Computed values

SiO2(101) (α-cristobalite, OSiMe3: 2.4 nm⁻², OH: 2.4 nm⁻²), surface O atom (bonded to H and Si, and to Mo of the adsorbate; 3.4 Å below the adsorbate-free surface's top heavy atom) beside intact adsorbed MoCl5, adsorbate coverage of 0.61 per nm² by PBEsol ΔSCF on r²SCAN+rVV10 geometries (remark: its lab check passed, but had no case like this; one of several forms of this termination) → O 1s core ionization energy (relative to the vacuum level of the surface with no adsorbate, calibrated using one experimental peak) 538.51 eV, O 1s chemical shift referenced to the substrate's own O 1s line 1.29 eV
hydroxyl-covered monoclinic HfO2(-111) with OH densities of 2.3 nm⁻² (terminal) and 2.3 nm⁻² (bridging), surface O atom (bonded to 3 Hf, and to Zr of the adsorbate; 1.4 Å below the adsorbate-free surface's top heavy atom) beside the adsorbed product of the step O-H* + O-Zr(NMe2)3* → (O)2Zr(NMe2)2* + HNMe2 (earlier: Zr(NMe2)4 binds at O-H and loses NMe2 as HNMe2), adsorbate coverage of 0.76 per nm² by HSE06 ΔSCF on r²SCAN+rVV10 geometries (remark: its lab check passed, but had no case like this; the product may have lower forms) → O 1s core ionization energy (relative to the vacuum level of the surface with no adsorbate, calibrated using one experimental peak) 534.80 eV, O 1s chemical shift referenced to the substrate's own O 1s line -0.39 eV